First-principles data

TASK predicts that interstitial O in the HfO2/Si(001) interface region (0.7 Å into the Si from interface 1, the upper (001) face of Si against HfO2, bonded to 2 Si at charge 0, bonded to 1 Hf + 2 Si at charge -2) (remark: one site in one model; shallow levels aren't counted) has a single stable charge state over the full range of EF in the Si gap of 0.00 e. HISS gives an O vacancy near the interface of HfO2/SiO2 on Si(001) (model 2) (in amorphous SiO2, 0.8 Å from interface 1, where the upper (001) face of Si meets SiO2) (remark: one site in one model; shallow levels aren't counted) a single stable charge state over the full range of EF in the Si gap of 0.00 e.